Simulation summary

1. C10F8 (#14): PBEsol+D3(BJ) theoretical band gap 2.91 eV
2. ZrPd2CoSi4 (#6): r²SCAN volume 14.9 Å³ per atom
3. Co7Sn (#225): PET-OMat-S (machine-learned potential) longitudinal speed of sound in a polycrystal 5.280 km/s, transverse speed of sound in a polycrystal 2.819 km/s, elastic Debye temperature 409.9 K
4. Nb2VCr (#123), cell parameters taken from Nb2VMo: HSE density of states within about 0.2 eV of the Fermi level 1.132 states/eV per atom, mean Fermi velocity 4.567 10⁵ m/s